Q: What does ωB97M-V/SMD//B3LYP-D4 with 12 explicit outer waters give for complex formation in water according to [Ni(H2O)6]²⁺ + C6H5O7³⁻ = [Ni(C6H5O7)(H2O)3]⁻ + 3 H2O (ligand, in any protonation state: citrate) (remark: this method missed its lab check; the method's mean absolute error on like measurements is 1.8 log units)?
A: The base-10 logarithm of the binding constant K at 25 °C is 12.7 and the ΔG° of reaction at 25 °C is -72.4 kJ mol⁻¹.

Task: estimate the rev-vdW-DF2 result for one Y atom on substrate-free monolayer 1H-TaS2 with an isolated O_S point defect in the top S sublayer (where it lands from below) (remark: the same calculation in r2SCAN+rVV10 missed its lab check).
Answer: height relative to the layer mid-plane (negative below) -2.89 Å

Q: What does r²SCAN+rVV10 give for the reaction Ru(C6H6)(chd) → Ru(C6H6)* + chd (with further changes of bonds; Ru(C6H6)(chd) = (benzene)(1,3-cyclohexadiene)ruthenium) on amorphous Al2O3 film surface with an areal OH density of 7.2/nm² (1.11 nm² cell) (remark: not checked against measurements; one patch of a glass that a learned potential made; other bonds change too; the slab has a lower form)?
A: The reaction energy before product desorption, relative to the separated reactants is -0.39 eV, the reaction energy from the separated reactants to the separated products is 0.15 eV and the energy required to desorb the gaseous product is 0.54 eV.

Q: What does r²SCAN give for In-substituted Si3Ge (P-4m2, 12.5% of the Ge sublattice, dopant concentration 1.5×10²¹ cm⁻³) (ordered alloy, periodic array of neutral dopants, at the undoped r2SCAN lattice, no spin-orbit coupling) (remark: not checked against measurements)?
A: The penetration of the Fermi level into the valence band of the impurity-free host with as many holes in a uniform negative background is 0.428 eV.

Q: What does scalar-relativistic r²SCAN give for an isolated pair of neutral V and Re atoms (lowest electronic state found, classical scattering by the repulsive part of the potential, Re striking V at rest, by laboratory energy) (remark: not checked against measurements)?
A: The elastic stopping cross section at 466 eV is 601 eV Å², the elastic stopping cross section at 1397 eV is 1210 eV Å², the elastic stopping cross section at 4655 eV is 2370 eV Å² and the elastic stopping cross section at 13966 eV is 3870 eV Å².

Q: What does ωB97M-V//ωB97X-D3(BJ) give for the gas-phase dissociation GaMe2(vinyl)⁻ → GaMe2⁻ + C2H3 (remark: not checked against measurements; the ion is at best metastable)?
A: The fragmentation energy at 0 K is 2.57 eV.

Task: estimate the r²SCAN with HSE06 band edges result for the point defect Cd_{Si} in sinoite (disilicon dinitride oxide) (in the growth that favours it most, with chemical potentials relative to the elements of 0 eV for Cd and -1.69 eV for Si) (remark: not converged with the cell's size; not checked against measurements).
Answer: defect formation energy ΔHD,q (q = -2, EF = EV) 11.39 eV and E_form (EF at midgap) 4.77 eV

Q: What does r²SCAN+rVV10 give for rutile TiO2 with 1 Sn for Ti in 16 formula units (stress-free, space group Fmmm) (remark: not checked against measurements)?
A: The average distance from Ti to its bonded neighbors is 1.955 Å, the shortest Ti bond length is 1.895 Å, the Ti-site ECoN is 6, the maximum Ti displacement from the ideal position is 0.08 Å, the average distance from Sn to its bonded neighbors is 2.035 Å and the shortest Sn bond length is 2.034 Å.

Task: estimate the harmonic transition-state theory on rev-vdW-DF2 result for the reaction Ru(Me-amd)2(CO)* → Ru(Me-amd)(CO)* + Me-amd* on Ru/Si-terminated CsCl-type RuSi(110) (Me-amd: N,N'-dimethylacetamidinate) (remark: this method missed its lab check on barriers).
Answer: base-10 logarithm of the forward reaction rate constant in s⁻¹ at 200 °C 6.6, base-10 logarithm of the forward reaction rate constant in s⁻¹ at 300 °C 7.8, base-10 logarithm of the forward reaction rate constant in s⁻¹ at 400 °C 8.6 and log10 kb (s⁻¹ per site, unit coverages) at 300 °C 4.2

Q: What does ωB97M-V//PBE0-D3(BJ) give for the gas-phase reaction Ti(iBu)4 → TiH(iBu)3 + Me2C=CH2 (remark: not checked against measurements)?
A: The ΔrH(298 K) is 120.0 kJ mol⁻¹, the ΔG (298 K, 1 bar) is 69 kJ mol⁻¹, the ΔG (500 K, 1 bar) is 31 kJ mol⁻¹ and the ΔG (700 K, 1 bar) is -7 kJ mol⁻¹.

Task: estimate the r²SCAN result for a Ga atom (bonded to 4 O at 1.83 to 1.93 Å) (the higher in coupling of 2 such) in InGaZnO4 in the amorphous state (defect-free, quenched sample 3) (remark: such values missed their lab check; a learned potential made the glass).
Answer: NQCC C_Q for Ga-71 16.4 MHz and EFG asymmetry parameter η 0.62

Q: What does PBE0-D3(BJ)//ωB97X-D3(BJ) give for the gas-phase dissociative ionization e⁻ + Ga(MeCp)Me → GaMe + MeCp⁺ + 2 e⁻ (remark: not checked against measurements; a ground state's spin is unsure)?
A: The thermochemical threshold Eth(0 K) is 9.13 eV.

Task: estimate the harmonic transition-state theory on rev-vdW-DF2 result for *CH2C → *CHC + *H on the Al/Rh-terminated RhAl(110) facet (remark: this method missed its lab check on barriers).
Answer: base-10 logarithm of the forward reaction rate constant in s⁻¹ at 200 °C 4.4, base-10 logarithm of the forward reaction rate constant in s⁻¹ at 300 °C 6.0, base-10 logarithm of the forward reaction rate constant in s⁻¹ at 400 °C 7.1 and log10 kb (s⁻¹ per site, unit coverages) at 300 °C 4.0

Task: estimate the rev-vdW-DF2 result for Ru(CH3C(O)CC(CH3)O)* on Al-terminated RuAl(100).
Answer: net atoms-in-molecules (AIM) charge of the adsorbate -3.19 e, ΔWF on adsorption, 1.07 nm² per adsorbate 0.32 eV and highest unscaled harmonic adsorbate frequency ω_max 3042 1/cm

Task: estimate the r²SCAN+rVV10//rev-vdW-DF2 result for *C2H5 → *CH3CH + *H on the Al/Sc-terminated Al3Sc(111) facet (remark: not checked against measurements).
Answer: reaction energy for separately adsorbed reactants and products -0.41 eV

Q: What does HSE06 give for TaBe12 intermetallic (I4/mmm, No. 139) (r2SCAN structure)?
A: The ρ₀λ product along a (constant mean free path approximation) is 20.4 ×10⁻¹⁶ Ω m², the c-axis ρ₀λ figure of merit in the constant-mean-free-path approximation is 11.3 ×10⁻¹⁶ Ω m² and the ratio λ/⟨σ⟩ of mean free path to direction-averaged conductivity (constant λ) is 16.1 ×10⁻¹⁶ Ω m².

Task: estimate the HISS result for oxygen vacancy in amorphous mixed In–Ga oxide, metal ratio In:Ga = 2:1 (Fermi level at the conduction band minimum, against ½O2) (remark: a learned potential made the glass; not checked against measurements).
Answer: formation energy spread (1σ) over sites at charge +2 0.76 eV

Q: What does HSE06 ΔSCF on r²SCAN geometries give for interstitial C in wurtzite AlN (P63mc) (charge +4, atom: Al with 4 N at 1.79 to 1.96 Å and 1 C at 2.20 Å, 2.2 Å from the defect) (remark: such values missed their lab check, which had only other elements)?
A: The Al 2p core-level shift (CLS) referenced to the ideal bulk crystal is 2.69 eV.

Task: estimate the PBEsol (partly with r²SCAN force constants) + T-matrix result for the point defect Se_{O} in B4 zinc oxide (neutral) (remark: not checked against measurements).
Answer: resonance frequency for phonon scattering 1.9 THz

Task: estimate the rev-vdW-DF2 result for layer of I adatoms on the (0001) surface of Ti5Si3 with mixed Si-Ti termination (1.44 nm² cell) (remark: the program warned about an electronic state).
Answer: Φ(θ = 0.7 nm⁻²) 4.49 eV, mean net charge per adsorbate from Bader analysis, coverage 0.7 per nm² -0.59 e, Φ(θ = 1.4 nm⁻²) 4.46 eV, mean net charge per adsorbate from Bader analysis, coverage 1.4 per nm² -0.59 e, Φ(θ = 3.5 nm⁻²) 4.93 eV and mean net charge per adsorbate from Bader analysis, coverage 3.5 per nm² -0.50 e

Q: What does DLPNO-CCSD(T)/CBS//B3LYP-D4 plus ωB97M-V/SMD solvation give for aqueous-phase acidic hydrolysis of the silicon–nitrogen bond by H3O⁺ in silicon nitride modeled as the Si(OH)2F-NHSiH3 cluster (3 further explicit waters, etchant at 1 mol/L, associative path) (remark: this method missed its lab check; the change with temperature is unreliable; ωB97M-V's Si-N barriers are far below those from measured etch rates)?
A: The log10 k (Eyring, per bond, k in s⁻¹, 80 °C, 1 M etchant) is 3.9 and the log10 k (Eyring, per bond, k in s⁻¹, 160 °C, 1 M etchant) is 3.7.

Task: estimate the r²SCAN result for an O atom (neighbours Ga at 1.86 Å (which has 4 O), Ga at 1.88 Å (4 O), Zn at 2.02 Å (4 O); 3.78 Å from the defect) at an O vacancy (charge 0; the missing O was bonded to 1 Ga and 2 Zn; nearest metals Zn at 1.4 Å, Ga at 1.5 Å, Zn at 2.2 Å, Ga at 3.2 Å and Ga at 3.5 Å) in non-crystalline Ga-Zn oxide of metal composition Ga:Zn = 1:2 (remark: not checked against measurements; a learned potential made the glass; with the core hole its sign may differ).
Answer: initial-state ΔBE(O 1s) vs. the O mean in the defect-free film 0.44 eV and ΔEB(O 1s, initial state) with respect to the same site in the defect-free cell -0.44 eV

Task: estimate the LDA result for Pca2₁ ZrO2 with 12.5% La on cation sites and compensating vacancies on 3.12% of O sites, dopants filling adjacent cation planes perpendicular to the b axis in turn (stress-free, Zr28La4O62 cell, single domain, axis 1 the long one and 3 along the polarization as counted from fluorite) (remark: not checked against measurements; linear only in small strains; functionals disagree widely).
Answer: piezo coefficient d33 0.0 pm/V and thin-film piezoelectric coefficient d33,f along c, substrate-clamped 0.05 pm/V

Q: What does transition-state theory on HSE06-D3(BJ)//r²SCAN+rVV10 give for tetrakis(dimethylamido)zirconium adsorbed on a full inhibitor layer of (dimethylamino)trimethylsilane (bound by SiMe3(NMe2) + H* → SiC3H9* + C2H7N; 3.0 per nm²), less one molecule per cell, on hydroxylated monoclinic ZrO2(-111) facet bearing 4.5 bridging OH groups per square nanometer (1.33 nm² cell) (remark: not checked against measurements; with estimated vibrations)?
A: The Arrhenius desorption activation energy of the intact molecule at 250 °C is 1.25 eV, the log10 of the rate constant for non-dissociative desorption in s⁻¹ at 150 °C is 8.3, the log10 of the rate constant for non-dissociative desorption in s⁻¹ at 250 °C is 11.1 and the log10 of the rate constant for non-dissociative desorption in s⁻¹ at 350 °C is 13.1.